Simulation summary

Measurements on GeTe (R3m) find a formation enthalpy of -33.5 kJ/mol. According to r2SCAN+D4, GeTe in P63/mmc has a formation energy of 0.06 eV per atom.
According to DFT (r2SCAN), LiFe$_{2}$F$_{6}$ in R3, No. 146 has a formation energy of -2.67 eV per atom.
At the r2SCAN+D4 level, LiBi$_{3}$O$_{6}$ in R-3, No. 148 shows a formation energy of -1.30 eV per atom.
According to DFT (r2SCAN), Cs$_{3}$Au$_{3}$Sb$_{2}$ in Cmce, No. 64 has a formation energy of -0.59 eV per atom.
At the r2SCAN+U level, Mn2FeSbO6 in R3 shows a formation energy of -1.83 eV per atom.
At the r2SCAN+rVV10 level, Re$_{2}$TeSe$_{3}$ in P-1, No. 2 shows a formation energy of -0.34 eV per atom.
At the DFT (r2SCAN) level, KRu$_{2}$P$_{2}$ in I4/mmm, No. 139 shows a formation energy of -0.74 eV per atom.
According to r2SCAN+rVV10, Ba$_{3}$Sn$_{2}$O$_{5}$(OH)$_{4}$ in C2/m, No. 12 has a formation energy of -2.12 eV per atom.